Computed values

[a collision-limit estimate on PBE0-D3(BJ)] gas-phase reaction [BH2I]2 → 2 BH2I (remark: not checked against measurements): upper-limit estimate of log10(k_∞ / s⁻¹) at T = 200 °C = 4.4, upper-limit estimate of log10(k_∞ / s⁻¹) at T = 300 °C = 6.8, upper-limit estimate of log10(k_∞ / s⁻¹) at T = 400 °C = 8.5
[B2GP-PLYP-D3(BJ)//ωB97X-D3(BJ)] the gas-phase ion-pair formation e⁻ + In(OSiH3) → In⁺ + SiH3O⁻ + e⁻ (remark: not checked against measurements): thermochemical onset at 0 K = 7.07 eV